| Crystal | Symmetry | Case | Functional | Remark | Result | experiment |
|---|---|---|---|---|---|---|
| MnFe₈Ni₃ | Pmmm, no. 47 | at 10 GPa | DFT (r2SCAN) | - | density of states within about 0.4 eV of the Fermi level 0.635 states/eV per atom; spin polarisation near the Fermi level -54.46 %; largest spin moment on one atom 3.412 μB | - |
| beta-TeO2 | Pbca | at 6 GPa | rev-vdW-DF2 | - | hole mass (harmonic mean over directions) 0.713 m_e | - |
| Zr₂TiS₆ | P-31m, no. 162 | P-31m order with 33% unlike pairs | MACE-MPA-0 (machine-learned potential) | doubtful: it includes the strain energy of another functional's geometry | formation energy -1.41 eV/atom | - |
| Ni2Pd4Cu3In3 | P3m1 | at 3 GPa | DFT (r2SCAN) | - | volume 14.4 Å³/atom | - |
| FeRh₄Si₂ | R-3m, no. 166 | - | TPSS | - | volume 13.7 Å³/atom | - |
| NaLiMoO₄ | I-4, no. 82 | - | PET-OMat-S (machine-learned potential) | - | lowest optical phonon at the zone centre (negative if imaginary) 135.0 cm⁻¹ | - |
| Sc₂YAlN₄ | Cmm2, no. 35 | - | hybrid DFT (HSE06) | - | formation energy -1.70 eV/atom | - |
| ZrMo₃S₈ | Imm2, no. 44 | -2% biaxial strain in the (010) plane | rev-vdW-DF2 | doubtful: the average over energy may be far from the value at the Fermi level itself, and can even change the other way | density of states within about 0.4 eV of the Fermi level 0.311 states/eV per atom | - |
| C₄N₄O₄Sn | P2₁/c, no. 14 | - | HSE06+D3(BJ) | - | theoretical smallest direct gap 5.698 eV | - |
| wurtz-stannite Ag2HgGeS4 | Pmn21 | - | hybrid DFT (HSE06) | - | theoretical band gap 1.37 eV | - |
| ordered W₀.₀₆₂₅Mo₀.₉₃₇₅ | Pm-3m, no. 221 | - | DFT (PBEsol) | - | volume 15.3 Å³/atom | - |
| CaB₂Se₄ | Cccm, no. 66 | on the lattice of CaB2S4 | DFT (r2SCAN) | doubtful | hole mass (harmonic mean over directions) 0.439 m_e | - |
| In₃N₂P | Cmc2₁, no. 36 | - | vdW-DF-C09 | doubtful: it includes the strain energy of another functional's geometry | formation energy -0.15 eV/atom | - |
| WGaP | C2, no. 5 | +3% biaxial strain in the (001) plane | optB88-vdW | - | density of states within about 0.2 eV of the Fermi level 0.319 states/eV per atom | - |
| Sr₂MgSe₃ | P-3m1, no. 164 | on the lattice of Sr2MgS3 | MS2 | - | electron effective mass 0.37 m_e | - |
| YGaO3 | R3c | - | MACE-MPA-0 (machine-learned potential) | without LO-TO splitting | highest zone-center phonon 642 cm-1 | - |
| ordered In₀.₂₅Ga₀.₇₅N | R3m, no. 160 | on the lattice of InAl3N4 | PET-OMAD-S (machine-learned potential) | - | elastic constant C44 63.33 GPa; Poisson's ratio (Hill average) 0.331; longitudinal speed of sound in a polycrystal 6.846 km/s; transverse speed of sound in a polycrystal 3.438 km/s; elastic Debye temperature 506.0 K | - |
| zinc tin antimonide | I-42d, no. 122 | - | MACE-MPA-0 (machine-learned potential) | - | formation energy -0.06 eV/atom | - |
| AsS | Fm-3m | - | HSE06+D3(BJ) | doubtful: it includes the strain energy of another functional's geometry | energy relative to the C2/c structure 430.2 meV/atom | - |
| Mg₄GaSn₅ | P4/mmm, no. 123 | +1% uniaxial strain along [110] | PET-OMAD-S (machine-learned potential) | - | energy relative to the unstrained cell 0.112 meV/atom; uniaxial stress, positive in tension 0.146 GPa | - |
| Co₃Pd | Pmmn, no. 59 | - | DFT (PBEsol) | - | volume 11.6 Å³/atom | - |
| WNb₃S₇Te | Pm, no. 6 | - | rev-vdW-DF2 | - | density of states within about 0.4 eV of the Fermi level 0.637 states/eV per atom | - |
| ZrTaS₂Te₂ | P3m1, no. 156 | -3.6% uniaxial strain along [1-100] | r2SCAN+D3(BJ) | - | density of states within about 0.2 eV of the Fermi level 0.533 states/eV per atom; energy relative to the unstrained cell 8.798 meV/atom; uniaxial stress, positive in tension -3.415 GPa | - |
| hexagonal nickel nitride | - | -3% uniaxial strain along [11-20] | DFT (r2SCAN) | - | theoretical band gap 0.00 eV | - |
| Ge6SiO8 | F-43m | - | SevenNet-0 (machine-learned potential) | - | formation energy -1.57 eV/atom | - |
| NaTlO | Pmmn, no. 59 | - | MACE-MPA-0 (machine-learned potential) | doubtful: it relaxed to a cell whose proportions differ from the given one's by over 8% | formation energy -1.06 eV/atom | - |
| Sn₄S₂OSe₃Te₂ | Pm, no. 6 | +2.4% biaxial strain in the (001) plane | r2SCAN+rVV10 | - | lattice constant a 6.625 Å; lattice constant b 3.869 Å; density 5.541 g/cm³; mean distance to the nearest neighbour 2.589 Å; shortest distance from S to its first shell of neighbours 2.612 Å; longest distance from S to its first shell of neighbours 2.671 Å | - |
| NiSe | Cmcm | - | DFT (r2SCAN) | - | density 7.519 g/cm³; mean distance to the nearest neighbour 2.484 Å; lattice constant a 3.654 Å; lattice constant b 6.324 Å; lattice constant c 5.263 Å; mean distance from the Ni site to its 6 nearest neighbours 2.486 Å | NiSe (phase not stated): density = 7.2 g/cm³ (300 K) |
| Ge₇C | Pmm2, no. 25 | +2% biaxial strain in the (010) plane | DFT (r2SCAN) | - | density of states within about 0.2 eV of the Fermi level 0.058 states/eV per atom; energy relative to the unstrained cell 8.743 meV/atom; mean in-plane stress, positive in tension 3.555 GPa | - |
| Cs2RbVOF5 | I4mm | - | DFT (PBEsol) | - | electron effective mass 3.68 m_e | - |
| CaLaGaGe | Amm2, no. 38 | - | hybrid DFT (HSE06) | - | density of states within about 0.2 eV of the Fermi level 0.329 states/eV per atom; mean Fermi velocity 4.184 10⁵ m/s; shear modulus (Hill average) 37.48 GPa; Young's modulus (Hill average) 91.45 GPa; Poisson's ratio (Hill average) 0.220; longitudinal speed of sound in a polycrystal 4.567 km/s | - |
| HNiSe₂ | Pmn2₁, no. 31 | - | BEEF-vdW | - | density of states within about 0.2 eV of the Fermi level 0.262 states/eV per atom | - |